Calculations on Mn2InGa in P4/mmm (on the lattice of Ti2InGa) with MS2 yield a density of states within about 0.2 eV of the Fermi level of 0.757 states/eV per atom, a mean Fermi velocity of 3.811 10⁵ m/s, a spin polarisation near the Fermi level of -44.26 % and a largest spin moment on one atom of 3.513 μB.